DFT results

Calculations on Zn substituting for Cu at the Σ5 (210)[001] symmetric tilt grain boundary in fcc Cu (one Zn atom per 0.14 nm² of boundary, pulled along its normal at 0 K with the lateral lattice held, 30-site bicrystal 3.6 Å across at its narrowest with boundaries 12 Å apart, strain counted from the clean bicrystal's length, tension positive) with DFT-r2SCAN yield a σnn(ε = 0%) of -1.9 GPa, a σnn(ε = 3%) of 3.4 GPa, a σnn(ε = 6%) of 7.7 GPa, a σnn(ε = 9%) of 11.6 GPa, a σnn(ε = 12%) of 14.7 GPa and a σnn(ε = 15%) of 16.9 GPa.